Simulation summary

Task: estimate the PBEsol result for Hf1 Sb2 Sr1 Te2 (No. 99) (ε_biax = -2.25% in the (100) plane) (remark: doubtful).
Answer: energy relative to the unstrained structure 6.525 meV per atom

Q: What does PET-OMAD-S (machine-learned potential) give for half-Heusler TiCoAs (under +1.5% shear between [001] and [110])?
A: The energy relative to the unstrained structure is 0.921 meV per atom and the τ is 1.331 GPa.

Task: estimate the PBEsol result for Ge1 O6 Ti2 (No. 21) (ε_[100] = +1.2%, uniaxial).
Answer: energy relative to the unstrained structure 0.382 meV per atom and uniaxial stress (tension positive) 0.626 GPa

Task: estimate the GFN1-xTB (tight binding) result for Pb8 S2 Se3 Te3 (No. 25) (remark: without LO-TO splitting).
Answer: ω_max(Γ) 260 cm⁻¹

Q: What does rSCAN give for Al2 In1 N6 Sc2 Y1 (No. 5) (ε_[010] = -1.6%, uniaxial)?
A: The calculated smallest direct gap is 2.481 eV.

Task: estimate the MS2 result for Ba1 O6 Pb1 Sn2 (No. 123).
Answer: formation energy per atom -2.02 eV/atom

Task: estimate the PBEsol result for 2H-SiC (No. 186) (ε_biax = -1% in the (11-20) plane).
Answer: lowest zone-center optical phonon frequency (negative if imaginary) 250.1 cm⁻¹

Q: What does PBE+D3(BJ) give for CaH2O2 (P-3m1)?
A: The total (electronic + ionic) dielectric constant is 9.9.

Q: What does PET-OMat-S (machine-learned potential) give for Ag1 Co2 Ni1 (No. 99)?
A: The compression modulus is 148 GPa.

Q: What does HSE06@PBE give for Al1 B2 P2 Sb1 (No. 156) (external pressure of 5 GPa)?
A: The calculated smallest direct gap is 1.421 eV.

Task: estimate the vdW-DF-cx result for Ba2 Cd1 S6 Te1 (No. 87) (external pressure of 4.5 GPa).
Answer: mean density of states in a window of roughly ±0.2 eV centred on E_F 0.200 states/eV per atom

Q: What does PBE give for Ag3 Sn1 (No. 225)?
A: The mean density of states in a window of roughly ±0.2 eV centred on E_F is 0.232 states/eV per atom and the average Fermi velocity is 11.12 10⁵ m/s.

Q: What does WC give for ordered Hf0.5Zr0.5 (No. 166) (remark: doubtful: it includes the strain energy of another functional's geometry)?
A: The formation energy per atom is 0.07 eV/atom.

Q: What does PBEsol+D3(BJ) give for Ga1 O4 Sc1 Zn1 (No. 160)?
A: The volume per atom is 11.0 Å3/atom.

Q: What does r2SCAN give for γ-Fe?
A: The mean density of states in a window of roughly ±0.2 eV centred on E_F is 0.813 states/eV per atom, the average Fermi velocity is 4.354 10⁵ m/s, the spin polarization near the Fermi level is -68.31 % and the maximum local spin moment is 2.864 μ_B.
Measurements on Fe (Fm-3m) find an ordered moment of 0.7 μB (γ (fcc), for Fe, approximate, metastable γ-Fe at low temperature).

Q: What does PBE give for a freestanding sheet of In4 S2 Se1 Te1 (remark: without LO-TO splitting)?
A: The ω_max(Γ) is 272 cm⁻¹.

Task: estimate the LDA result for GaAlSb2 (P3m1) (+1.5% uniaxial strain along [1-100], other dimensions held).
Answer: mean nearest-neighbour distance 2.644 Å, minimum first-shell distance around Al 2.650 Å and longest Al–X distance (X = first-shell neighbor) 2.673 Å

Task: estimate the PBE result for ZrAs (Fm-3m).
Answer: elastic stiffness constant C44 32.64 GPa

Q: What does PBEsol give for Ir1 O6 Sr2 Ti1 (No. 87)?
A: The Debye temperature Θ_D from the average sound velocity is 514.6 K.

Task: estimate the PBE result for Al3 Cu3 Ir2 (No. 187) (external pressure of 2 GPa).
Answer: volume change -1.267 %

Q: What does PBE+U give for Ag1 F3 Mn1 (No. 148)?
A: The calculated gap between occupied and unoccupied bands at the sampled k-points (may overestimate the band gap, reported as 0 below 0.1 eV) is 1.49 eV.

Q: What does PBEsol give for tetragonal PbTiO3 (ε_[110] = +3%, uniaxial)?
A: The calculated smallest direct gap is 1.840 eV.

Q: What does PET-MAD-S 1.6 (machine-learned potential) give for Mg2HgSeTe2 (I-4m2) (+1.2% biaxial strain in the (001) plane) (remark: without LO-TO splitting)?
A: The ω_max(Γ) is 281 cm⁻¹.

Q: What does PBEsol give for Co1 Ge1 Si1 (No. 216)?
A: The density is 6.555 g/cm^3, the mean nearest-neighbour distance is 2.359 Å, the cell parameter a is 5.449 Å and the mean Ge-site bond distance (CN = 4) is 2.359 Å.